Calculated properties

- clean copper (111) surface, reaction [C6H13S]* + Ru(tmm)(CO)3 → [C6H13S]Ru(tmm)(CO)2* + CO (Ru(tmm)(CO)3 = tricarbonyl(trimethylenemethane)ruthenium) at a full inhibitor layer of hexanethiol (bound by HexSH → C6H13S* + ½ H2; 6.1 per nm²), less one molecule per cell,, 1.48 nm² cell, gas at 10 Pa: transition-state theory on r²SCAN+rVV10 (remark: not checked against measurements; a structure isn't fully relaxed; from a constrained structure, not a true saddle; with estimated vibrations) Ea(from adsorbed state, 250 °C) in the Arrhenius rate law 3.26 eV, log10(A / s⁻¹) for the reaction from the adsorbed state at 250 °C 13.0, decadic logarithm of the rate coefficient in s⁻¹ for reaction out of the adsorbed state at 250 °C -18.3, log10 of the probability of reaction per gas-surface collision at 250 °C -31.6